Simulation summary

orthorhombic B2FeMn (No. 31) | r²SCAN | elastic modulus c11: 515 GPa | elastic modulus c12: 152 GPa | elastic modulus c13: 111 GPa | elastic modulus c22: 385 GPa | elastic modulus c23: 96.0 GPa | elastic modulus c33: 439 GPa
MgRhPdAl (F-43m) | r²SCAN | ε′(633 nm): -5.3 | imaginary permittivity ε″ at 633 nm: 13
orthorhombic RuY2Zn2 (No. 71) | r²SCAN | volume per atom: 20 Å³/atom
orthorhombic BiMg2Pd5 (No. 55) | r²SCAN | ε″ (interband, 3 eV): 9.3 | ε″ (interband, 5 eV): 5.8
monoclinic CoSn2Y2 (No. 12) | r²SCAN (remark: metallic, and in good metals electrons carry most of the heat) | Pugh's ductility index (B/G): 1.68 | compressional wave velocity: 4.53 km/s | transverse sound velocity: 2.61 km/s | average elastic wave velocity v_m: 2.90 km/s | Debye temperature: 301 K | κ_ph,min: 0.66 W/(m·K)
monoclinic Cl8Cu3Pd (No. 12) | r2SCAN+rVV10 | m_e*: 17.00 m_e
triclinic AsFeHLiO5 (No. 2) | r2SCAN+U | incompressibility: 82 GPa
Ba4SnSb (I41/amd) | r²SCAN | logarithmic volume derivative of the magnetic moment: 0.12 | bulk modulus under hydrostatic loading: 23.4 GPa
monoclinic AgF9Mg2Tl3 (No. 12) | r²SCAN | effective mass of holes in a direction inclined at 10° to [101]: 0.85 m_e | m_h* (24° from c): 5.4 m_e | hole effective mass along [010]: 7.5 m_e
tetragonal AlBa2Ga4In3 (No. 115) | r²SCAN | first-neighbor distance r(In–Ga): 2.73 Å | first-neighbor distance r(Ga–Al): 2.78 Å | first-neighbor distance r(Ba–In): 3.61 Å
aluminium phosphate tridymite (No. 186) | r2SCAN + spin-orbit coupling | VB spin splitting: 0.00 meV | CB spin splitting: 0.00 meV
tetragonal Cu4Ge4Nb5 (No. 87) | r²SCAN | elastic modulus c16: 1.1 GPa